Computed values

* Ni₂Pt₃Fe₅ in P4/mmm, -4.5% biaxial strain in the (100) plane, other dimensions held: DFT-PBEsol (remark: doubtful) E_strain 98.71 meV per atom
* LaNiZn2 in Cmmm, +2.4% uniaxial strain along [010]: MACE-MPA-0 (machine-learned potential) E_strain 1.894 meV per atom, longitudinal stress in uniaxial tension (+) or compression (−) 1.237 GPa
* MoW₃Se₈ in Imm2, +1% biaxial strain in the (010) plane: PBE+D3(BJ) E_strain 2.664 meV per atom, mean in-plane stress σ_∥ (positive = tensile) 2.212 GPa
* tetragonal CuBa₂Tl₂O₆, +3% biaxial strain in the (100) plane: PET-OMAD-S (machine-learned potential) E_strain 11.64 meV per atom, mean in-plane stress σ_∥ (positive = tensile) 3.896 GPa
* AgSr₂O₄ in I4/mmm, +1.5% uniaxial strain along [100]: PET-OMat-S (machine-learned potential) E_strain 1.755 meV per atom, longitudinal stress in uniaxial tension (+) or compression (−) 2.423 GPa
* SnGe₂N₄ in P2₁/m, -0.5% biaxial strain in the (100) plane: DFT-PBEsol E_strain 0.595 meV per atom, mean in-plane stress σ_∥ (positive = tensile) -1.273 GPa
* WMo3S2Te6 in Imm2, -2.25% uniaxial strain along [100]: rev-vdW-DF2 E_strain 5.727 meV per atom, longitudinal stress in uniaxial tension (+) or compression (−) -3.471 GPa
* Ni₃Pt₃Fe₂ in C2/m, -1% biaxial strain in the (001) plane: MACE-MPA-0 (machine-learned potential) E_strain 2.916 meV per atom, mean in-plane stress σ_∥ (positive = tensile) -3.555 GPa
* Cu2GaAlSe4 in I-4, -1.5% uniaxial strain along [100]: PET-OMAD-S (machine-learned potential) E_strain 0.675 meV per atom, longitudinal stress in uniaxial tension (+) or compression (−) -0.650 GPa
* LiNa2CuSe2 in P-6m2, -0.5% biaxial strain in the (0001) plane: SevenNet-l3i5 (machine-learned potential) E_strain 0.376 meV per atom, mean in-plane stress σ_∥ (positive = tensile) -0.604 GPa
* W₂As₃ in C2/m, +1.6% uniaxial strain along [100], other dimensions held: PET-OMat-S (machine-learned potential) E_strain 3.082 meV per atom, longitudinal stress in uniaxial tension (+) or compression (−) 3.427 GPa
* nantokite (CuCl), -2% uniaxial strain along [001]: MACE-MPA-0 (machine-learned potential) E_strain 0.401 meV per atom, longitudinal stress in uniaxial tension (+) or compression (−) -0.312 GPa